DFT results

cadmium polonide (F-43m, no. 216) was studied in DFT (LDA), where its longitudinal sound speed in the polycrystalline material equals 2.752 km s⁻¹, its S-wave velocity of the polycrystalline material equals 1.221 km s⁻¹ and its Debye temperature from elastic constants equals 123.6 K. Fe<sub>14</sub>AlPb (Cmmm, no. 65) was studied in DFT-PBEsol, where its longitudinal sound speed in the polycrystalline material equals 5.543 km s⁻¹, its S-wave velocity of the polycrystalline material equals 2.925 km s⁻¹ and its Debye temperature from elastic constants equals 427.5 K. V<sub>3</sub>Mo<sub>5</sub> (Im-3m, no. 229) was studied in SevenNet-l3i5 (machine-learned potential), where its longitudinal sound speed in the polycrystalline material equals 5.913 km s⁻¹, its S-wave velocity of the polycrystalline material equals 2.317 km s⁻¹ and its Debye temperature from elastic constants equals 317.2 K. Y<sub>6</sub>Ga<sub>2</sub>N (Fm-3m, no. 225) was studied in MACE-MPA-0 (machine-learned potential), where its longitudinal sound speed in the polycrystalline material equals 4.726 km s⁻¹, its S-wave velocity of the polycrystalline material equals 2.701 km s⁻¹ and its Debye temperature from elastic constants equals 309.0 K. Within MACE-MPA-0 (machine-learned potential), NaBaPbNbO<sub>6</sub> (F-43m, no. 216) is found to have a longitudinal sound speed in the polycrystalline material of 5.813 km s⁻¹, a S-wave velocity of the polycrystalline material of 3.142 km s⁻¹ and a Debye temperature from elastic constants of 425.4 K. EuHg (Pm-3m, no. 221) was studied in DFT-PBEsol, where its longitudinal sound speed in the polycrystalline material equals 2.659 km s⁻¹, its S-wave velocity of the polycrystalline material equals 1.471 km s⁻¹ and its Debye temperature from elastic constants equals 162.0 K. Ba<sub>2</sub>WInO<sub>6</sub> (Fm-3m, no. 225) was studied in PET-MAD-S 1.6 (machine-learned potential), where its longitudinal sound speed in the polycrystalline material equals 5.691 km s⁻¹, its S-wave velocity of the polycrystalline material equals 3.237 km s⁻¹ and its Debye temperature from elastic constants equals 443.9 K. Within PET-OMat-S (machine-learned potential), ScIrCoGe (F-43m) is found to have a longitudinal sound speed in the polycrystalline material of 4.685 km s⁻¹, a S-wave velocity of the polycrystalline material of 2.144 km s⁻¹ and a Debye temperature from elastic constants of 294.2 K.